First-principles data

Task: estimate the PBE+D3(BJ) result for WMo3S7Se [P3m1] (+2% biaxial strain in the (0001) plane).
Answer: volume 18 Å3/atom

Task: estimate the GGA-PBEsol result for V2Se5 [Pbam] (at 3 GPa).
Answer: volume 21 Å3/atom

Task: estimate the PBE+U result for Rb₃VF₇ [P4/mbm].
Answer: volume 19 Å3/atom

Q: What does PET-OMat-S (machine-learned potential) give for IrPtSi4 [P4/mmm]?
A: The volume is 16 Å3/atom.